Relaxed structures from a DFT study of AlCl3 adsorbed on Al/Co-terminated CoAl(110) precovered with 3.3 PF3 per nm²

They can include metastable forms and reference structures, such as a clean host or a free molecule. Learned potentials proposed many of the starting structures, and made any amorphous part.

A slab (Al33Cl3Co32F9P3), relaxed in rev-vdW-DF2 with the first 32 atoms held:
80
Lattice="9.8332 0 0 -3.2777 9.2708 0 0 0 25" pbc="T T F"
Al 0 0 6
Co 2.458 0 6
Al 4.917 0 6
Co 7.375 0 6
Co -0.819 2.318 6
Al 1.639 2.318 6
Co 4.097 2.318 6
Al 6.555 2.318 6
Al -1.639 4.635 6
Co 0.819 4.635 6
Al 3.278 4.635 6
Co 5.736 4.635 6
Co -2.458 6.953 6
Al 0 6.953 6
Co 2.458 6.953 6
Al 4.917 6.953 6
Co 0.819 1.159 8.007
Al 3.278 1.159 8.007
Co 5.736 1.159 8.007
Al 8.194 1.159 8.007
Al 0 3.477 8.007
Co 2.458 3.477 8.007
Al 4.917 3.477 8.007
Co 7.375 3.477 8.007
Co -0.819 5.794 8.007
Al 1.639 5.794 8.007
Co 4.097 5.794 8.007
Al 6.555 5.794 8.007
Al -1.639 8.112 8.007
Co 0.819 8.112 8.007
Al 3.278 8.112 8.007
Co 5.736 8.112 8.007
Al 0.014 0.012 10.009
Co 2.473 0.006 10.022
Al 4.924 0.005 10.004
Co -0.817 2.323 10.025
Co 4.078 2.331 10
Al 6.561 2.308 10.004
Al -1.634 4.639 10.044
Co 0.821 4.634 10.031
Al 3.276 4.639 10.014
Co 5.758 4.612 9.998
Al 4.907 6.932 9.969
Co 7.374 6.948 9.992
Al -0.003 6.952 10.038
Co 2.441 6.966 10.001
Co 4.102 9.261 9.962
Al 1.634 2.317 10.065
Co 5.735 1.158 11.907
Co 4.118 5.799 11.907
Co 5.724 8.074 11.888
Al 8.19 1.095 12.016
Al 4.939 3.473 12.017
Co -0.804 5.786 12.017
Al 1.647 5.816 12.047
Al -1.629 8.092 12.012
Al 3.344 8.107 12.047
Co 0.815 1.114 12.081
Al 3.284 1.175 12.058
Co 7.389 3.418 12.101
Al 0.018 3.472 12.082
Co 2.498 3.523 12.128
Al 6.541 5.796 12.053
Co 0.882 8.151 12.096
P 7.287 3.263 14.149
Al 6.107 8.085 14.136
P 1.122 8.206 14.14
P 2.691 3.704 14.168
Cl -1.707 6.556 14.21
Cl 0.567 0.84 14.436
F 7.046 1.852 14.832
F 3.452 4.939 14.805
F 2.435 8.849 14.759
F 3.451 2.576 14.987
F 8.52 3.672 15.049
F 6.181 4.048 14.97
F 1.212 6.849 14.96
F 1.414 3.785 15.093
F 0.106 8.946 15.098
Cl 5.242 7.553 15.983

A slab (Al33Cl3Co32F9P3), relaxed in rev-vdW-DF2 with the first 32 atoms held:
80
Lattice="9.8332 0 0 -3.2777 9.2708 0 0 0 25" pbc="T T F"
Al 0 0 6
Co 2.458 0 6
Al 4.917 0 6
Co 7.375 0 6
Co -0.819 2.318 6
Al 1.639 2.318 6
Co 4.097 2.318 6
Al 6.555 2.318 6
Al -1.639 4.635 6
Co 0.819 4.635 6
Al 3.278 4.635 6
Co 5.736 4.635 6
Co -2.458 6.953 6
Al 0 6.953 6
Co 2.458 6.953 6
Al 4.917 6.953 6
Co 0.819 1.159 8.007
Al 3.278 1.159 8.007
Co 5.736 1.159 8.007
Al 8.194 1.159 8.007
Al 0 3.477 8.007
Co 2.458 3.477 8.007
Al 4.917 3.477 8.007
Co 7.375 3.477 8.007
Co -0.819 5.794 8.007
Al 1.639 5.794 8.007
Co 4.097 5.794 8.007
Al 6.555 5.794 8.007
Al -1.639 8.112 8.007
Co 0.819 8.112 8.007
Al 3.278 8.112 8.007
Co 5.736 8.112 8.007
Co 2.436 0.023 9.998
Co 7.373 0.001 10.03
Al 1.634 2.327 10.004
Co 4.117 2.304 10
Co 9.011 2.312 10.026
Co 0.814 4.645 9.962
Al 3.27 4.63 10.004
Co 5.722 4.63 10.022
Al 8.181 4.623 10.01
Co 2.476 6.94 10
Co -2.458 6.958 9.992
Al 0.01 6.974 9.969
Al 4.92 6.954 10.038
Al 1.641 9.268 10.014
Al 6.55 9.267 10.044
Al 6.561 2.319 10.065
Co 2.459 3.478 11.907
Co -0.806 5.833 11.889
Co 0.799 8.107 11.908
Al 3.256 1.163 12.018
Al 0.005 3.54 12.017
Al 1.574 5.8 12.046
Al 6.547 5.814 12.013
Al 3.27 8.09 12.047
Co 5.721 8.12 12.018
Co 5.697 1.112 12.128
Co 0.806 1.217 12.102
Al 8.177 1.163 12.082
Al 4.911 3.46 12.057
Co 7.38 3.522 12.081
Co 4.036 5.755 12.095
Al -1.624 8.109 12.052
P 0.909 1.365 14.15
P 3.796 5.695 14.14
Al -1.187 5.825 14.137
P 5.505 0.928 14.167
Cl 6.629 7.337 14.22
Cl 7.632 3.795 14.435
F 1.152 2.773 14.838
F 2.487 5.045 14.758
F 1.467 8.963 14.803
F 2.016 0.576 14.967
F -0.323 0.955 15.05
F 4.744 2.055 14.989
F 3.7 7.051 14.96
F 6.782 0.846 15.091
F 4.815 4.96 15.096
Cl -0.308 6.352 15.977

A slab (Al33Cl3Co32F9P3), relaxed in rev-vdW-DF2 with the first 32 atoms held:
80
Lattice="9.8332 0 0 -3.2777 9.2708 0 0 0 25" pbc="T T F"
Al 0 0 6
Co 2.458 0 6
Al 4.917 0 6
Co 7.375 0 6
Co -0.819 2.318 6
Al 1.639 2.318 6
Co 4.097 2.318 6
Al 6.555 2.318 6
Al -1.639 4.635 6
Co 0.819 4.635 6
Al 3.278 4.635 6
Co 5.736 4.635 6
Co -2.458 6.953 6
Al 0 6.953 6
Co 2.458 6.953 6
Al 4.917 6.953 6
Co 0.819 1.159 8.007
Al 3.278 1.159 8.007
Co 5.736 1.159 8.007
Al 8.194 1.159 8.007
Al 0 3.477 8.007
Co 2.458 3.477 8.007
Al 4.917 3.477 8.007
Co 7.375 3.477 8.007
Co -0.819 5.794 8.007
Al 1.639 5.794 8.007
Co 4.097 5.794 8.007
Al 6.555 5.794 8.007
Al -1.639 8.112 8.007
Co 0.819 8.112 8.007
Al 3.278 8.112 8.007
Co 5.736 8.112 8.007
Al 4.913 0.004 10.023
Co 7.375 0.005 9.982
Al 1.641 2.321 10.011
Co 4.088 2.305 10.017
Al 6.554 2.319 10.009
Co 9 2.334 10.015
Al -1.634 4.634 10.023
Co 0.81 4.623 10.017
Al 3.275 4.632 10.013
Co 5.736 4.642 10.017
Co -2.454 6.955 9.982
Al 0.002 6.953 10.009
Co 2.464 6.955 10.017
Al 4.92 6.958 10.011
Co -0.799 9.263 10.015
Al 6.547 9.259 9.973
Co 0.799 1.13 11.895
Co 5.746 1.173 11.923
Co 2.455 3.473 11.935
Co -0.81 5.809 11.924
Co 5.742 8.121 11.918
Al 4.89 3.498 12.025
Al 1.668 5.777 12.026
Al 6.591 5.806 12.034
Al 3.277 8.149 12.034
Al 8.231 1.154 12.073
Co 7.346 3.469 12.084
Co 4.12 5.827 12.082
Al -1.656 8.145 12.074
Co 0.822 8.083 12.084
Al 3.255 1.136 12.234
Al -0.015 3.447 12.233
P 7.098 3.3 14.109
P 4.32 6.109 14.101
P 0.746 7.793 14.109
Al 0.953 1.349 14.204
Cl 3.166 1.688 14.635
Cl 0.534 3.548 14.635
F 5.615 3.292 14.709
F 1.233 6.393 14.709
F 5.765 6.124 14.769
F 3.853 7.476 14.769
F 7.563 1.989 14.874
F -0.644 7.795 14.875
F 7.661 4.352 15.135
F 3.64 5.147 15.144
F 1.552 8.676 15.133
Cl 0.131 0.186 15.776

A slab (Al33Cl3Co32F9P3), relaxed in rev-vdW-DF2 with the first 32 atoms held:
80
Lattice="9.8332 0 0 -3.2777 9.2708 0 0 0 25" pbc="T T F"
Al 0 0 6
Co 2.458 0 6
Al 4.917 0 6
Co 7.375 0 6
Co -0.819 2.318 6
Al 1.639 2.318 6
Co 4.097 2.318 6
Al 6.555 2.318 6
Al -1.639 4.635 6
Co 0.819 4.635 6
Al 3.278 4.635 6
Co 5.736 4.635 6
Co -2.458 6.953 6
Al 0 6.953 6
Co 2.458 6.953 6
Al 4.917 6.953 6
Co 0.819 1.159 8.007
Al 3.278 1.159 8.007
Co 5.736 1.159 8.007
Al 8.194 1.159 8.007
Al 0 3.477 8.007
Co 2.458 3.477 8.007
Al 4.917 3.477 8.007
Co 7.375 3.477 8.007
Co -0.819 5.794 8.007
Al 1.639 5.794 8.007
Co 4.097 5.794 8.007
Al 6.555 5.794 8.007
Al -1.639 8.112 8.007
Co 0.819 8.112 8.007
Al 3.278 8.112 8.007
Co 5.736 8.112 8.007
Co 2.436 0.023 9.998
Co 7.373 0.001 10.031
Al 1.633 2.327 10.004
Co 4.117 2.304 10
Co 9.011 2.312 10.026
Co 0.814 4.645 9.962
Al 3.27 4.63 10.004
Co 5.722 4.63 10.022
Al 8.181 4.623 10.01
Co 2.476 6.94 10
Co -2.457 6.958 9.992
Al 0.009 6.974 9.969
Al 4.92 6.954 10.038
Al 1.641 9.268 10.014
Al 6.55 9.267 10.044
Al 6.56 2.319 10.065
Co 2.459 3.478 11.906
Co -0.806 5.833 11.889
Co 0.799 8.107 11.907
Al 3.256 1.163 12.017
Al 0.005 3.54 12.016
Al 1.573 5.8 12.047
Al 6.546 5.814 12.012
Al 3.269 8.09 12.047
Co 5.721 8.12 12.018
Co 5.697 1.112 12.128
Co 0.805 1.218 12.101
Al 8.177 1.163 12.082
Al 4.911 3.459 12.057
Co 7.379 3.522 12.08
Co 4.035 5.755 12.096
Al -1.624 8.11 12.052
P 0.908 1.37 14.149
P 3.796 5.699 14.14
Al -1.193 5.827 14.137
P 5.504 0.931 14.167
Cl 6.625 7.348 14.214
Cl 7.628 3.797 14.435
F 1.148 2.781 14.833
F 2.485 5.052 14.759
F 1.464 8.97 14.805
F 2.015 0.584 14.969
F -0.325 0.962 15.049
F 4.745 2.062 14.985
F 3.701 7.057 14.958
F 6.781 0.85 15.092
F 4.813 4.964 15.098
Cl -0.325 6.358 15.982

A slab (Al33Cl3Co32F9P3), relaxed in rev-vdW-DF2 with the first 32 atoms held:
80
Lattice="9.8332 0 0 -3.2777 9.2708 0 0 0 25" pbc="T T F"
Al 0 0 6
Co 2.458 0 6
Al 4.917 0 6
Co 7.375 0 6
Co -0.819 2.318 6
Al 1.639 2.318 6
Co 4.097 2.318 6
Al 6.555 2.318 6
Al -1.639 4.635 6
Co 0.819 4.635 6
Al 3.278 4.635 6
Co 5.736 4.635 6
Co -2.458 6.953 6
Al 0 6.953 6
Co 2.458 6.953 6
Al 4.917 6.953 6
Co 0.819 1.159 8.007
Al 3.278 1.159 8.007
Co 5.736 1.159 8.007
Al 8.194 1.159 8.007
Al 0 3.477 8.007
Co 2.458 3.477 8.007
Al 4.917 3.477 8.007
Co 7.375 3.477 8.007
Co -0.819 5.794 8.007
Al 1.639 5.794 8.007
Co 4.097 5.794 8.007
Al 6.555 5.794 8.007
Al -1.639 8.112 8.007
Co 0.819 8.112 8.007
Al 3.278 8.112 8.007
Co 5.736 8.112 8.007
Co 2.442 0.007 10.009
Co 7.354 0.017 10.004
Co -0.803 2.305 10.006
Al 1.644 2.317 10.015
Co 4.117 2.306 10.004
Al 6.557 2.325 10.022
Al 3.275 4.639 10.001
Co 5.738 4.633 9.976
Al 8.194 4.634 10.017
Co 0.804 4.654 10.023
Co -2.438 6.936 10.007
Al 0.005 6.954 10.03
Co 2.45 6.95 9.999
Al 4.91 6.958 9.994
Al -3.277 9.267 10.021
Al 1.639 9.267 10.026
Co 2.47 3.493 11.912
Co 7.384 3.496 11.939
Co 4.09 5.806 11.918
Co 0.823 8.108 11.943
Co 5.721 8.1 11.912
Al 3.278 1.166 12.05
Al 8.193 1.151 12.049
Al 0.026 3.451 12.03
Co 0.827 1.15 12.119
Co 5.741 1.178 12.109
Al 4.909 3.51 12.077
Co -0.837 5.771 12.131
Al 6.491 5.807 12.052
Al -1.644 8.096 12.062
Al 3.289 8.102 12.095
Al 1.653 5.8 12.195
P -1.198 5.428 14.072
P 0.802 1.065 14.17
P 5.732 1.191 14.159
F -0.854 4.089 14.849
F 7.288 5.741 14.849
F 4.354 1.09 14.938
Cl 2.548 5.515 14.907
F -1.885 9.062 14.918
F 6.502 0.066 14.96
F 9.257 1.113 14.954
F 1.55 2.154 15.029
F 6.307 2.429 14.963
F -0.319 6.38 15.319
Al 1.135 6.078 16.475
Cl 1.43 7.97 17.314
Cl 0.609 4.473 17.709

A slab (Al32Co32F9P3), relaxed in rev-vdW-DF2 with the first 32 atoms held:
76
Lattice="9.8332 0 0 -3.2777 9.2708 0 0 0 25" pbc="T T F"
Al 0 0 6
Co 2.458 0 6
Al 4.917 0 6
Co 7.375 0 6
Co -0.819 2.318 6
Al 1.639 2.318 6
Co 4.097 2.318 6
Al 6.555 2.318 6
Al -1.639 4.635 6
Co 0.819 4.635 6
Al 3.278 4.635 6
Co 5.736 4.635 6
Co -2.458 6.953 6
Al 0 6.953 6
Co 2.458 6.953 6
Al 4.917 6.953 6
Co 0.819 1.159 8.007
Al 3.278 1.159 8.007
Co 5.736 1.159 8.007
Al 8.194 1.159 8.007
Al 0 3.477 8.007
Co 2.458 3.477 8.007
Al 4.917 3.477 8.007
Co 7.375 3.477 8.007
Co -0.819 5.794 8.007
Al 1.639 5.794 8.007
Co 4.097 5.794 8.007
Al 6.555 5.794 8.007
Al -1.639 8.112 8.007
Co 0.819 8.112 8.007
Al 3.278 8.112 8.007
Co 5.736 8.112 8.007
Co 2.438 0.012 10.007
Co 7.359 0.012 10.008
Co -0.799 2.307 10.006
Al 1.638 2.32 10.025
Co 4.114 2.307 10.008
Al 6.558 2.321 10.022
Al -1.637 4.639 10.003
Co 0.823 4.633 9.985
Al 3.274 4.634 10.024
Co 5.718 4.651 10.006
Al -0.003 6.949 10.002
Co 2.476 6.938 10.007
Al 4.919 6.953 10.025
Co 7.371 6.956 9.986
Al 1.636 9.266 10.02
Al 6.555 9.267 10.024
Co 2.456 3.472 11.935
Co 7.389 3.497 11.916
Co -0.82 5.795 11.938
Co 0.801 8.086 11.914
Co 5.732 8.108 11.935
Al 3.282 1.145 12.048
Al 8.198 1.173 12.049
Al 4.929 3.484 12.049
Al 3.263 8.111 12.047
Co 0.818 1.157 12.117
Co 5.734 1.156 12.117
Al -0.012 3.508 12.099
Al 1.609 5.795 12.1
Co 4.095 5.791 12.116
Al 6.589 5.793 12.1
Al -1.629 8.084 12.101
P 0.843 1.186 14.162
P 5.765 1.194 14.164
P 4.107 5.823 14.162
F 7.144 1.064 14.947
F 2.225 1.287 14.944
F 5.238 2.472 14.95
F 3.683 7.143 14.944
F 4.974 0.12 15.014
F 0.106 2.338 14.97
F 3.199 4.825 14.994
F 5.45 5.569 14.971
F -3.021 9.243 14.997
